DFT results

formula, case, functional, remark, result
amorphous MoO3 with 4.1 × 10¹⁴ OH/cm² (model of Mo native oxide), "reaction C4H9S* → C4H8 + SH* at a full inhibitor layer of butanethiol (bound by BuSH + OH* → C4H9S* + H2O; 4.1 per nm²), 1.46 nm² cell", optB88-vdW//r2SCAN+rVV10, "r2SCAN+rVV10 missed its lab check on layers' densities and losses; may be too low, as electrons probably enter the slab's coarsely sampled conduction band; one patch of a glass that a learned potential made", reaction energy to the adsorbed products 0.95 eV; energy of reaction to the separated products 1.79 eV; energy of desorption of the volatile product 0.84 eV
missing oxygen atom in amorphous In-Ga oxide with an In-to-Ga atomic ratio of 3:1, 180-atom sample no. 6, HISS + transition-state theory with r2SCAN prefactors, a learned potential made the glass; not checked against measurements; corrected for the glass's own relaxation, "base-10 logarithm of the defect diffusivity in cm²/s at 300 °C, Fermi energy at the conduction band edge, with trapping at charge 0 -12.7"